Computed values

Within r2SCAN meta-GGA, the P–vacancy complex in cubic Mo (Im-3m, cubic) (exposed to P2 gas at 1 bar, equilibrium vacancy population, compound formation suppressed) (remark: not checked against measurements; beyond the dilute limit, so only a formal value) is found to have a log10 of the solubility in P atoms per host atom (100 °C) of 7.9, a log10 of the solubility in P atoms per host atom (400 °C) of 2.7 and a log10 of the solubility in P atoms per host atom (800 °C) of 0.3.

Phosphorus at an interstitial site in cubic Ir (Fm-3m, cubic) (p(PH3) = p(H2) = 1 bar, assuming no compound formation) was studied in r2SCAN+rVV10 on rescaled r2SCAN geometries (remark: not checked against measurements; the small cell strains the interstitial, raising its energy), where its log10 of the solubility in P atoms per host atom (100 °C) equals -42.9, its log10 of the solubility in P atoms per host atom (400 °C) equals -23.7 and its log10 of the solubility in P atoms per host atom (800 °C) equals -14.6.

Within PBEsol on rescaled r2SCAN geometries, phosphorus at an interstitial site in cubic W (Im-3m, cubic) (P_P2 = 1 bar, solid solution only, compounds not considered) (remark: not checked against measurements) is found to have a log10 of the solubility in P atoms per host atom (100 °C) of -65.1, a log10 of the solubility in P atoms per host atom (400 °C) of -38.2 and a log10 of the solubility in P atoms per host atom (800 °C) of -25.6.

Within r2SCAN+rVV10 on rescaled r2SCAN geometries, the P–vacancy complex in cubic Cu (Fm-3m, cubic) (equilibrated vacancies, P_PH3 = P_H2 = 1 bar, provided no compound phase forms) (remark: not checked against measurements; beyond the dilute limit, so only a formal value) is found to have a log10 of the solubility in P atoms per host atom (100 °C) of 4.0, a log10 of the solubility in P atoms per host atom (400 °C) of 2.9 and a log10 of the solubility in P atoms per host atom (800 °C) of 2.5.

P trapped at a vacancy in Ru (P63/mmc) (vacancies in equilibrium, under 1 bar each of PH3 and H2, if no compound forms) was studied in r2SCAN+rVV10 on rescaled r2SCAN geometries (remark: not checked against measurements; beyond the dilute limit, so only a formal value), where its log10 of the solubility in P atoms per host atom (100 °C) equals 0.8, its log10 of the solubility in P atoms per host atom (400 °C) equals 1.4 and its log10 of the solubility in P atoms per host atom (800 °C) equals 1.8.